Simulation summary

* InGaZnO4 (amorphous), Ga atom (bonded to 5 O; 3.68 Å from the defect) at an O vacancy (charge +2; the missing O was bonded to 2 In and 1 Zn; nearest metals Zn at 2.1 Å, In at 2.2 Å, In at 2.4 Å, Ga at 3.1 Å and Ga at 3.4 Å): LAK on r2SCAN geometries (remark: such values missed their lab check; a learned potential made the glass) ⁷¹Ga QCC (C_Q) 15.8 MHz